Ag₃Au₅ intermetallic in I4/mmm / PBEsol / cell parameter a: 5.730 Å / unit-cell edge length c: 8.194 Å / density: 16.15 g/cc / average distance from each atom to its closest neighbor: 2.865 Å / minimum distance from Au to its nearest neighbors: 2.865 Å / distance from Au to its farthest first-shell neighbor: 2.881 Å